Calculated properties

Calculations on Zn₅CdS₄Se₂ in P3m1 with GGA-PBE yield a m_e* of 0.13 mₑ.
Calculations on the indium gallium aluminum oxide In₂GaAlO₆ in Cm (sheared by +3.38% between the [100] and [010] axes) with GGA-PBEsol (remark: doubtful: the differences between the cells may be largely numerical noise or rounding) yield a m_e* of 0.25 mₑ.
With GGA-PBE, we obtain for In2SeS in Pmn21 (+1.6% biaxial strain in the (001) plane) (remark: doubtful) a m_e* of 0.50 mₑ.
With DFT-LDA, we obtain for B₆P₅N in Cm (sheared by +1.5% between the [100] and [010] axes) (remark: doubtful) a m_e* of 0.35 mₑ.
Calculations on Zn₅S₃Se₂ in R3m (sheared by +1.5% between the [112̄0] and [11̄00] axes) with DFT-LDA yield a m_e* of 0.14 mₑ.
With r²SCAN, we obtain for chromium(II) oxide in P4₂/mmc ((001)-plane biaxial strain: +0.8%) a m_e* of 0.97 mₑ.
Calculations on aluminum nitride (+1% axial strain in the [0001] direction) with GGA-PBEsol yield a m_e* of 0.30 mₑ.
With rev-vdW-DF2, we obtain for boron nitride in P6̄m2 ((0001)-plane biaxial strain: +2%) (remark: doubtful: the result may have an error that comes from the set-up or the analysis) a m_e* of 0.89 mₑ.
With GGA-PBEsol, we obtain for MgCd2ZnTe4 in Cm (+1.5% shear strain between [100] and [010]) a m_e* of 0.09 mₑ.
With LAK, we obtain for perovskite magnesium metagermanate in Pnma ((001)-plane biaxial strain: +1%) a m_e* of 0.39 mₑ.
With GGA-PBEsol, we obtain for the gallium aluminum arsenide Ga₅AlAs₆ in P3m1 ((0001)-plane biaxial strain: -1.2%) a m_e* of 0.04 mₑ.
With GGA-PBE, we obtain for Ga6AlInP8 in Pm (-1.6% uniaxial strain along [010]) a m_e* of 0.12 mₑ.
With revTPSS, we obtain for the copper indium gallium oxide Cu₂InGaO₄ in P2/m a m_e* of 0.48 mₑ.
With r²SCAN, we obtain for Ga₂In₄P₃As₃ in Cm a m_e* of 0.05 mₑ.
With GGA-PBEsol, we obtain for the magnesium cadmium zinc oxide MgCdZn₂O₄ in Pm a m_e* of 0.27 mₑ.
Calculations on NbTl₆AsSe₈ in P4̄3m ((001)-plane biaxial strain: -3%) with GLLB-SC yield a m_e* of 0.40 mₑ.